Calculated properties

ScMgPtIn (F-43m, #216) | hybrid DFT (HSE06) | magnetic moment 0.0 μB per atom
TiWO5 (P21/c, #14) | DFT (r2SCAN) | formation energy from the elements -2.7 eV/atom
GeSiO4 (C2221), temperature: 300 | DFT (r2SCAN) | r2SCAN Boltzmann-transport lattice thermal conductivity κl along the best-conducting direction at room temperature 7.00 W/m-K | κL (avg., isotopically pure, 300 K, r2SCAN-BTE) 5.10 W/m-K | fractional four-phonon contribution to the inverse lifetime of heat-carrying phonons at room temperature from Boltzmann transport theory at the r2SCAN level 46.0 % | phonon MFP at 50% of cumulative κL at room temperature from the Boltzmann transport equation with r2SCAN 9.8 nm | lattice thermal conductivity κa at room temperature from r2SCAN BTE calculations 3.88 W/m-K | lattice contribution to the thermal conductivity along b at room temperature (Boltzmann transport, r2SCAN meta-GGA) 4.35 W/m-K
BaSr3W4O4N8 (P1) | r²SCANh | calculated energy gap including spin-orbit interaction 1.88 eV | mass per unit volume 8.13 g/cc | E_hull (compound itself excluded from the hull) 12 meV per atom
BaGe (Cmcm, #63) | DFT (r2SCAN) | magnetic moment 0.0 μB per atom
YScTe2Se2 (P-1, #2) | DFT (r2SCAN) | E_hull (compound itself excluded from the hull) 74 meV per atom
Mg2PbBi2 (P-3m1), temperature: 300 | Boltzmann equation in r²SCAN+rVV10 | r²SCAN+rVV10 κl,avg at room temperature 0.80 W/m-K | smallest principal value of the lattice thermal conductivity tensor at room temperature from the Boltzmann transport equation with r²SCAN 0.80 W/m-K | highest-to-lowest directional ratio of lattice thermal conductivity κl at room temperature obtained by solving the BTE with r2SCAN force constants 1.01 | ⟨Γ/ω⟩ (phonon BTE, r2SCAN, 300 K) 3.00 % | wave-like tunneling fraction of the lattice thermal conductivity at room temperature from the Boltzmann transport equation with r2SCAN 9.00 %
MgAl2SiAs4 (Pmn21), (010) surface | DFT (r2SCAN) | γ_surf 0.7 J m-2
Ta2VB3O12 (I41/amd, #141) | DFT (r2SCAN) | mass per unit volume 6.85 g/cc | E_hull (compound itself excluded from the hull) 72 meV per atom | E_coh per atom 6.79 eV/atom
Tc2Se3S (P-1, #2) | r²SCAN+rVV10 | modulus of rigidity (G) 31 GPa | Young's modulus of elasticity 78 GPa
BaSbO3 (Fm-3m), gap: G0W0 | derived from HSE06, and from the Bethe-Salpeter equation (on r²SCAN's bands, from G0W0's gap), with any spin-orbit correction | E_opt (lowest bright exciton, with any SOC correction) 2.79 eV
B1 NaH | r²SCAN+rVV10 | formation energy from the elements -0.3 eV/atom [lab value: formation enthalpy -56.275 kJ/mol (298.15 K)]